First-principles data

We ran r2SCAN with HSE06 band edges on a Ba dopant on a Rb site in RbTmO2 (R-3m) (remark: further charges may be stable) and found that its no. of unpaired electrons for defect charge +1 is 0.00 and its no. of unpaired electrons for defect charge 0 is 1.
When a Mn dopant on an In site in AgInSeS (Cc) is calculated with r2SCAN+rVV10 with HSE06 band edges (remark: further charges may be stable), the no. of unpaired electrons for defect charge 0 is 4 and the no. of unpaired electrons for defect charge -1 is 5.